Simulation summary

Calculations on the band of the Ga-O stretch of O bonded to Ga and Hf (mixed with the bend of OH bonded to Hf; the lower in wavenumber of 2 such; 2 modes per cell) at the reacting site after the step Hf-O-H* + GaMe3 → Hf-O-GaMe2* + CH4 (earlier: HfCl4 binds at O-H and loses Cl as HCl, then H2O replaces the grafted group's Cl with OH, releasing HCl (three times)) on α-cristobalite SiO2(101) with 4.9 single silanols per nm² (1.6 nm² cell) with DFT-PBEsol (remark: not checked against measurements; the product may have lower forms; less sure, as it couples to atoms that were held; rough, from few k-points) yield an infrared band strength per cell, summed over the two in-plane axes of 350 km/mol.